According to transition-state theory on optB88-vdW//r²SCAN+rVV10, HfCl4 adsorbed on a full inhibitor layer of 2,2,6,6-tetramethyl-3,5-heptanedione (enol) (bound by Hthd → C11H19O2* + ½ H2; 1.3 per nm²) on bare W(110) surface (at a gas pressure of 10 Pa, in a 1.48 nm² simulation cell) (remark: not checked against measurements; it binds more strongly between the inhibitors; rates may be too high at low temperature; with estimated vibrations) has a base-10 logarithm of the equilibrium fractional coverage of the intact adsorbate at 250 °C, without reactions of -7.0.
At the ωB97M-V//ωB97X-D3(BJ) level, gaseous PdS⁻ (anion of: palladium monosulfide) shows a ground state multiplicity M of 2.